Simulation summary

* cubic Y2O3 (Ia-3), neutral Y vacancy (site 1 of 2), 40-atom cell, O-rich: r2SCAN+D3(BJ) formation energy 5.4 eV
* trigonal Si₃CGe₂ (P3m1, No. 156), neutral Ge-on-Si antisite defect (next to 1 C), 24-site supercell, all Δμ = 0 relative to the elemental phases: DFT (PBEsol) formation energy 0.5 eV
* monoclinic GeSi₂N₄ (Cc, No. 9), neutral N-on-Ge antisite defect, 28-site supercell, all Δμ = 0 relative to the elemental phases: SCAN (remark: doubtful: it includes the strain energy of another functional's geometry) formation energy 7.4 eV
* cubic Laves phase HfFe₂, neutral Hf vacancy, 24-atom simulation cell, Fe-rich chemical potentials: SevenNet-l3i5 (machine-learned potential) formation energy 1.6 eV